When [Ta(C₂O₄)(OH)₄]⁻ = [TaO(C₂O₄)(OH)₃]²⁻ + H⁺ (aqueous) (ligand, in any protonation state: oxalate) is calculated with r²SCAN-D4/SMD//B3LYP-D4 with no outer waters and a literature proton hydration energy (remark: the same calculation in ωB97M-V/SMD missed its lab check; the method's mean absolute error on like measurements is 4.0 log units), the acidity constant pK_a at 25 °C is 8.1. We ran r2SCAN on N on O's site next to N on O's site in monoclinic ZrO2 in P21/c (in its lowest form at each charge) (remark: the spin is unsure; the supercell may bias an open shell's anisotropy; not checked against measurements) and found that its lowest principal value of the force dipole tensor at defect charge q = +2, Fermi level at the top of the valence band (positive when it dilates the crystal) is 2.1 eV, its intermediate principal value of the elastic dipole tensor (positive = expansive) for charge state +2, Fermi level at the VBM is 5.2 eV and its largest principal value of the elastic dipole tensor in charge state +2 with the Fermi level at the VBM (positive for lattice expansion) is 10.8 eV. When Si-O cleavage by H₂F₃⁻(aq) in a borosilicate glass model (cluster: Si(OH)₃-OB(OH)₃⁻) (3 extra explicit H2O, [etchant] = 1 M, associative pathway) is calculated with ωB97M-V/SMD//B3LYP-D4 (remark: this method missed its lab check; continuum solvation is poor at so high a charge), the gas-phase electronic energy component of the Gibbs free energy of activation at 25 °C is 8.5 kJ mol⁻¹, the continuum solvation contribution to ΔG‡ at 25 °C is 25.3 kJ mol⁻¹, the ZPE correction to the activation free energy at 25 °C is 4.1 kJ mol⁻¹, the ΔH_therm contribution to ΔG‡(25 °C) is -2.6 kJ mol⁻¹ and the −TΔ‡S (25 °C) is 7.3 kJ mol⁻¹. We ran rev-vdW-DF2//r²SCAN+rVV10 on the reaction AlMe2(OiPr) → AlMe(OiPr)* + Me* (dissociative adsorption) on bare Co(0001) (0.84 nm² cell) (remark: not checked against measurements) and found that its E_ads before reaction (negative = bound) is -1.58 eV, its energy of reaction, from isolated reactants to product is -1.95 eV and its ΔE_rxn from the separated reactants to the product, at the most favourable site found is -2.01 eV. We ran LAK on r²SCAN geometries on a Zn atom (bonded to 4 O; 3.42 Å from the defect) at interstitial H (charge -1; as H on metal; nearest metals Zn at 1.7 Å, Ga at 1.7 Å, Zn at 2.6 Å, Ga at 3.2 Å and In at 3.3 Å) in a-InGaZnO (In:Ga:Zn = 1:1:2) (remark: such values missed their lab check; a learned potential made the glass; usually not the lowest form at this charge; includes a lasting rearrangement of the glass) and found that its ⁶⁷Zn quadrupole coupling constant (C_Q) is -18.5 MHz. We ran PBEsol on HSE06 geometries on Ag_In in bixbyite In₂O₃ in Ia3̄, #206 (charge +1, spin 1/2, on the In site with 6 O at a mean 2.18 Å, about Ci symmetry, nucleus: In with 6 O at 2.12 to 2.26 Å, 3.37 Å from the atom with the most spin, mean of 2 alike) and found that its spin density integrated over the atom's Voronoi cell is -0.001 electrons. We ran PBEsol ΔSCF on r²SCAN+rVV10 geometries on a Co atom (bonded to 5 C and Co, and to Al of the surface) of intact adsorbed dicobalt hexacarbonyl tert-butylacetylene on clean α-Al₂O₃(0001) slab (0.73 nm⁻² coverage) (remark: its lab check passed, but had no case like this; its calibration, in a metal, may not carry over; a bond of the surface opens; less sure, as electrons probably drifted into a level that the hole pulls down; less sure for a transition metal in a compound) and found that its binding energy E_b of the cobalt 2p3/2 level with respect to the vacuum level of the surface without adsorbates (calibrated to one measured line) is 786.77 eV. We ran DD-PBE0 on HSE06 geometries on Si_Y-Al_Y in bixbyite Y₂O₃ (charge 0, spin 1/2, on the Y site with 6 O at a mean 2.28 Å and the Y site with 6 O at a mean 2.28 Å, about C1 symmetry, nucleus: Si with 4 O at 1.66 to 1.69 Å, part of the defect, 3.81 Å from the atom with the most spin) (remark: this charge is never the stable one; the isotropic part lacks core polarization) and found that its A_iso(²⁹Si) is -18.0 MHz and its silicon-29 dipolar hyperfine coupling constant (A∥ − A_iso)/2 is -0.69 MHz. When interstitial Al (Alᵢ) diffusion in hafnon (HfSiO₄) (path: the lowest for long-range travel, charge +1) is calculated with PBEsol (remark: a rival form or path lies close; not checked against measurements), the lowest eigenvalue of the saddle-point elastic dipole tensor relative to the orientation-averaged ground state (positive for lattice expansion) is -12.4 eV, the intermediate principal value of the saddle-point elastic dipole tensor relative to the orientation-averaged ground state (positive = expansive) is -1.5 eV and the highest principal value of the activation elastic dipole tensor (saddle point minus orientation-averaged ground state, positive for expansion) is 7.7 eV. When Mo(NH₃)(PF₃)₃* dissociation to Mo(PF₃)₃* + NH₃* on β-Mo₂N(001) (Mo/N termination) is calculated with harmonic transition-state theory on rev-vdW-DF2 (remark: this method missed its lab check on barriers), the decadic logarithm of the forward rate coefficient in s⁻¹ at 200 °C is 13.0, the decadic logarithm of the forward rate coefficient in s⁻¹ at 300 °C is 13.1 and the decadic logarithm of the forward rate coefficient in s⁻¹ at 400 °C is 13.1. We ran r²SCAN molecular dynamics on a primary knock-on oxygen atom in InGaZnO₄ (layered, Ga/Zn ordering, b < a < c, PKA with 1 Ga and 3 In nearest neighbours, 182 atoms at 0 K, fired in the [1 -0.25 -0.31] direction, 65° from the closest bond, track passing 0.7 Å from the O atom 4.5 Å ahead) (remark: may be off, as a trajectory didn't conserve energy well) and found that its highest kinetic energy reached by any atom except the primary knock-on atom after a recoil of 13.1 eV is 0.8 eV. When an O atom (bonded to 3 In at 2.03 to 2.20 Å) in amorphous InGaO_x (In/Ga = 1/2) (no defects, quench #7) is calculated with HSE06 on r²SCAN geometries (remark: such values missed their lab check; a learned potential made the glass), the ¹⁷O QCC (C_Q) is 5.86 MHz.